[DFT-PBEsol] Mo(110) with no preadsorbed species, band of the skeletal bend at CH bonded to two C and two Mo (mixed with the bend of CH bonded to two C and two Mo; the higher in wavenumber of 2 such; one mode per cell) at the reacting site before the step C5H5* + H* → CpH (earlier: CpH dissociates at a bond to H), supercell cross-section 1.1 nm² (remark: such values missed their lab check in r2SCAN+rVV10): ω_harm = 695 cm-1
[DFT-r2SCAN] 4H-silicon carbide, (F_C + Al_Si) complex, ground-state structure at each charge state q (remark: not checked against measurements): trace of the relaxation volume tensor for q = +2, EF at the VBM = 6.7 Å^3, relaxation volume in charge state +2 with the Fermi level at the conduction band minimum = 7.4 Å^3, dE_f/dε_∥ ((001) biaxial strain, tension positive, charge state +2, EF = E_VBM) = -218 meV/%, dE_f/dε for uniaxial stress ∥ [100] (ε > 0 in tension, q = +2, EF = E_VBM, min. over orientations) = -114 meV/%, maximum strain derivative of the defect formation energy over orientations, uniaxial tension along [100], charge state +2, Fermi level at the VBM = -62 meV/%
[r2SCAN+rVV10] a free-standing (001) film of 6 cation layers cut from monoclinic (P21/c) ZrO2, 2×1 cell, bare, doped with 1 Y for Zr and 1 interstitial H per 54 Å² cell, dopants in the outermost cation layer (remark: this method missed its lab check): E_seg (vs. film center, negative = favorable) = -1.370 eV per Y
[RPBE//rev-vdW-DF2] the reaction Al(C2H5)* → Al* + C2H5* on Al-terminated Ni2Al3(10-11) (remark: this method puts whole depositions too far uphill): energy change of the surface reaction, each species adsorbed on its own = -0.11 eV
[DFT-r2SCAN] Al_Hf substitution in amorphous HfO₂ and amorphous SiO₂ stacked between TiN(001) electrodes with 1.7 more O atoms per nm², 5.8 Å from the electrode's outer plane at interface 1 (with the amorphous HfO2), in the amorphous HfO2, at a site bonded to 7 O, 8.6×10¹³ per cm² (remark: one site in one model; includes a wider rearrangement of the stack; not checked against measurements): E_f(EF = electrode Fermi level) vs. fcc Al and hcp Hf = 1.28 eV
[DFT-PBEsol] Na-doped polar orthorhombic HfO₂ (Pca2₁) with Na on 6.25% of cation sites and charge-compensating vacancies on 4.69% of O sites, zero pressure, single Hf₃₀Na₂O₆₁ SQS realization, uniform (no nucleation or domain walls) switching through the tetragonal phase (remark: the same calculation in r2SCAN+rVV10 missed its lab check; the tetragonal structure is distorted; real films switch at far lower fields): forward intrinsic coercive field (maximum-slope estimate from the switching path) = 8.9 MV/cm, theoretical intrinsic coercivity from the steepest slope of the polarization-reversal path, backward = 12.9 MV/cm
[r2SCAN+rVV10 on rev-vdW-DF2 geometries] bare (111)-oriented rhodium surface, ordered monolayer of the thiol C10H5F17S (R-SH → RS* + ½ H2, R = 1H,1H,2H,2H-perfluorodecyl), 2.68 molecules/nm², 1 per cell (remark: this kind of calculation missed its lab check; such changes were mostly too negative): ΔΦ = -0.18 eV
[rev-vdW-DF2] the reaction COH* → CO* + H* on Ir(100) (remark: this method missed its lab check): transition-state energy relative to the adsorbed reactant = 0.84 eV
[r2SCAN ΔSCF on r2SCAN+rVV10 geometries] bare cubic TaN(100), distorted, Ga atom (bonded to 3 C, and to N of the surface) of intact adsorbed GaMe3, coverage 0.65 per nm² (remark: its lab check passed, but had no case like this; the thin slab distorts; the surface is metastable, as it has a lower form; the slab is probably too thin, so it may be 0.4 eV off; its calibration, in a metal, may not carry over): EB(Ga 2p3/2) (EF = 0, calibrated to one experimental line) = 1117.71 eV
[r2SCAN+rVV10] H-covered GaN(0001), with one Mg atom in the nearest like top site that isn't bonded to the site, reaction H* + H* → H2(g) (recombinative desorption) at two neighbouring top atoms (Ga-H and Ga-H), θ_H = 0.75 ML, cell area 1.05 nm² (remark: this method missed its lab check on barriers; a higher saddle may lie on the way; other bonds change too; the saddle covers only a later part of the step; the saddle covers only part of the step; the surface rearranged as it relaxed): reverse barrier from the adsorbed products = 0.80 eV
[DFT-r2SCAN] niobium disilicide (P6₂22), P bound to the Nb vacancy, 4 Nb and 9 Si around the P atom, Si of the host moved out of lattice position: closest P-Nb contact = 2.55 Å, closest P-Si contact = 2.59 Å, distance from P to the nearest ideal Si lattice site (vacant) = 0.12 Å, P displacement from the center of the nearest Nb vacancy = 2.6 Å
[r2SCAN with HSE06 band edges] HfSiO4 (I41/amd), interstitial Cu, with the pure elements as reservoirs (remark: a lower state may be missing; not checked against measurements): defect formation energy with EF halfway between the VBM and CBM = 3.43 eV, thermodynamically stable charge state at EF = E_VBM + Eg/2 = 1 e
[DFT-HSE06] zinc-blende GaAs (F-43m), B on Ga's site next to Ga on As's site, charge +1, spin 1/2, about Cs symmetry, nucleus: As with 4 Ga at 2.45 to 2.48 Å, 3.79 Å from the atom with the most spin, mean of 2 alike (remark: probably depends on the cell's size; the isotropic part lacks core polarization; in a test radical the isotropic part was over 25% off the all-electron value): A_iso(⁷⁵As) = 28.7 MHz, ⁷⁵As anisotropic hyperfine constant b (A∥ = a + 2b) = 12.6 MHz
[rev-vdW-DF2//r2SCAN+rVV10] α-Al₂O₃(0001) bearing 5.1 terminal OH and 5.1 bridging OH per nm² (hydroxylated), reaction O-H* + WF6 → O-WF5* + HF (first ligand exchange), slab area 1.37 nm² per cell (remark: r2SCAN+rVV10 missed its lab check on barriers; a lower path may exist): ΔE‡ relative to the adsorbed reactants = 0.77 eV, ETS relative to the separated reactants = -0.03 eV, reverse barrier from the adsorbed products = 1.45 eV, largest energy rise from any state to any later state along the reaction coordinate, including product desorption = 0.94 eV
[r2SCAN+rVV10] polar orthorhombic (Pca21) ZrO2 with Se on 1.56% of the anion sites, stress-free, Zr32O63Se cell, uniform polarization reversal with oxygen crossing the cation planes, through Pbcm: V/N_cation at the transition state = 33.58 Å^3, computed bandgap energy (at the transition state) = 3.30 eV
[r2SCAN+rVV10] p(2×2)-O on Ru(0001) at a quarter monolayer in hcp hollows, band of the antisymmetric deformation of CH3 bonded to N (mixed with the umbrella of CH3 bonded to N; the 3rd highest in wavenumber of 3 such; one mode per cell) at the reacting site after the step SiMe3(NMe2) → SiMe3* + NMe2*, supercell cross-section 1.0 nm² (remark: the product may have lower forms): relative contribution of the named vibration to the band = 76 %
[harmonic transition-state theory on RPBE//rev-vdW-DF2] cleavage of SiH₂I₂* into SiHI₂* and H* on the (100) face of Co/Si-terminated CoSi predosed with 0.6 iPr-dad per square nanometre, 1.56 nm² cell, iPr-dad: 1,4-diisopropyl-1,4-diazabutadiene (remark: an adsorbed state may be short-lived; it may split as it lands): log10 kf(200 °C) in s⁻¹ = 10.8, log10 kf(300 °C) in s⁻¹ = 11.2, log10 kf(400 °C) in s⁻¹ = 11.6
[HSE06 on r2SCAN+rVV10 geometries] polar orthorhombic (Pca21) Hf0.5Zr0.5O2 with Ba on 3.12% of the cation sites and compensating vacancies on 1.56% of the O sites, clamped to the polar phase's (111) plane at +2% biaxial strain, in its own lowest orientation, one quasi-random Zr16Hf15BaO63 cell (remark: not checked against measurements): energy relative to the polar o-phase (Pca2_1) film = 0.0 meV per formula unit
[rev-vdW-DF2//r2SCAN+rVV10] bare AlN(10-10), etch step *NH2 + *NH → *N + NH3(g) (NH3 forming from NH2 and a neighbouring NH; once the site has reacted with 3 HBr), 0.93 nm² cell (remark: not checked against measurements; other bonds change too; the initial surface may have a lower form): reaction energy (to the separated products, at the best site found) = 3.66 eV
[CCSD(T)//ωB97X-D3(BJ)] gas-phase dissociative electron attachment e⁻ + Al(CH2SiMe3)Cl2 → Al(CH2SiMe3)Cl⁻ + Cl (remark: not checked against measurements): thermochemical reaction threshold ΔE(0 K) = 3.37 eV
[rev-vdW-DF2] sublimation Ca2(iPr-guan)4(s) → Ca2(iPr-guan)4(g), molecular crystal, sp. gr. P-1, Z(primitive) = 2, assumed isotypic with the Sr analogue (remark: this method missed its lab check on differences between like compounds; this functional's sublimation energies depend on the pseudopotentials): electronic sublimation energy (no vibrational corrections) = 191.9 kJ/mol, sublimation enthalpy at 298 K, estimated as the static lattice energy magnitude minus 2RT = 186.9 kJ/mol, negative of the intermolecular lattice energy = 210.8 kJ/mol, negative of the monomer deformation energy in the crystal (−E_def) = -18.9 kJ/mol
[DFT-r2SCAN] Ta5N6 (P63/mcm), C migration by the interstitial mechanism, at rest C takes a site of N and pushes that atom out (remark: not checked against measurements; the real crystal is probably full of vacancies, unlike this ideal one): diffusion barrier in the (001) plane without zero-point correction = 3.15 eV, Em in the (001) plane (incl. ZPE) = 3.11 eV
[HSE06 + one-dimensional multiphonon theory] hexagonal lanthana, Si_La defect, spin magnetic moments of 0 and 1 μB in charge states +1 and 0, respectively (remark: one charge is never the lowest (negative U); depends on the cell's size; from an extrapolated curve; near or past the s-wave limit, so it only shows fast capture; such values missed their lab check badly, and real capture can be far faster): direct multiphonon electron capture cross-section at 300 K, charge state +1 = 2.1e-14 cm², direct multiphonon electron capture cross-section at 150 K, charge state +1 = 2.3e-14 cm², direct multiphonon electron capture cross-section at 450 K, charge state +1 = 1.9e-14 cm², nonradiative electron capture coefficient at 300 K, direct multiphonon emission, for a center initially in charge state +1 = 2.4e-07 cm³/s, Eσ for electron capture near 300 K, initial charge state q = +1 = 0.00 eV
[DFT-r2SCAN] niobium diboride (P6/mmm), Ga diffusing by the vacancy mechanism, substituting for Nb, as a complex with a vacant Nb site (remark: this method missed its lab check; the ideal crystal is unstable in this method): activation energy of diffusion at a fixed vacancy concentration = 4.11 eV
[DFT-PBEsol] β-Si₃N₄(0001) with surface densities of 6.0 nm⁻² for NH₂ and 6.0 nm⁻² for NH, band of the Ru-C stretch of CH bonded to two C and Ru (2 modes per cell) at the reacting site after the step N-H* + RuCp2 → N-Ru(C5H5)* + CpH, supercell cross-section 1.5 nm² (remark: not checked against measurements; the product may have lower forms; less sure, as it couples to atoms that were held; rough, from few k-points): IR band intensity per simulation cell (sum over both field directions parallel to the surface) = 30 km/mol
[rev-vdW-DF2] reaction SiHCl3* → SiHCl2* + Cl* on Si-terminated MnP-type RhSi(011) (axes b < a < c) precovered with 7.6 Cl per nm², cell cross-section 1.58 nm^2 (remark: this method missed its lab check on clean surfaces' barriers; the layer rearranges into a higher form than its reference, and a lower one may exist; the clean surface's value is doubtful; it binds differently on the clean surface): change in apparent activation energy relative to the clean surface, both measured from the gas phase = 2.01 eV
[HSE06 on r2SCAN geometries] amorphous InGaZnO_x (In/Ga/Zn molar ratio 2/1/3), O atom (bonded to 1 In, 1 Ga and 1 Zn; to 2 In, 1 Ga and 1 Zn without the defect; 1.70 Å from the defect) at interstitial H (charge -1; as a hydroxyl; nearest metals Zn at 2.4 Å, Zn at 2.5 Å, Ga at 2.5 Å, In at 2.8 Å and Ga at 3.0 Å) (remark: such values missed their lab check; a learned potential made the glass; metals trap two of the electrons, and in HSE06 such forms are almost never as stable as charge +1; includes a lasting rearrangement of the glass): ¹⁷O C_Q = 2.24 MHz
[DFT-r2SCAN] amorphous Ga-Zn oxide (Ga:Zn = 5:1), Ga atom (neighbours O at 1.83, 1.84, 1.85 and 1.88 Å; nearest metal Ga at 2.96 Å; 2.44 Å from the defect) at interstitial H (charge +1; as a hydroxyl; nearest metals Ga at 2.4 Å, Ga at 2.4 Å, Ga at 2.8 Å, Zn at 2.9 Å and Ga at 3.0 Å) (remark: such values missed their lab check; a learned potential made the glass): C_Q(⁷¹Ga) = -15.4 MHz, quadrupolar asymmetry parameter ηQ = 0.64
[r2SCAN molecular dynamics] Si0.5Ge0.5(100)-(2×1), with one H on each dimer atom, then modified (added O: 3.3 per nm²), recoil ejection of SiO from the surface, kick along the outward normal to the group SiO as a whole with ligands that it shared with its neighbours, which has 3 Si-Ge and 1 O-Si bonds to the surface and whose Si lies 3.54 Å below the highest atom, 1.22 nm² cell at 0 K, one trajectory after a recoil of 14.81 eV: largest force drawing SiO back toward the surface = 9.80 eV/Å, vertical displacement of SiO at maximum force = 0.53 Å, SiO desorption angle, measured from the normal as it comes clear = 9 °, translational kinetic energy of SiO parallel to the surface at the moment of escape = 0.11 eV, kinetic part of the SiO rovibrational energy at escape = 0.64 eV, Ek(slab) when the SiO gets clear of the surface = 1.75 eV
[rev-vdW-DF2] solid C10H24B2N4 (SMILES CN(C)B(C#CB(N(C)C)N(C)C)N(C)C), molecular crystal, space group P-1, Z = 4 in the primitive cell: density = 1.123 g/cm^3
[PBEsol + harmonic transition-state theory on rescaled r2SCAN geometries and vibrations] titanium disilicide (Cmcm), N hopping between interstitial positions, in the direction of most rapid transport, [001] (remark: not checked against measurements; an unconverged hop may be higher): log10 of the diffusion coefficient in m²/s at 100 °C = -20.5, log10 of the diffusion coefficient in m²/s at 400 °C = -14.0, log10 of the diffusion coefficient in m²/s at 800 °C = -11.0, activation energy for diffusion from the Arrhenius slope at 400 °C = 1.08 eV, log10 D0 (D0 in m²/s, T = 400 °C) = -5.9
[r2SCAN+rVV10] isolated manganese adatom on an unsupported 2H-WSe₂ monolayer (remark: such values missed their lab check): (1+/0) defect level above the top of the valence band = 1.16 eV, (1+/0) defect level below the bottom of the conduction band = 0.54 eV, position of the +1/0 defect transition level relative to E_vac = -4.19 eV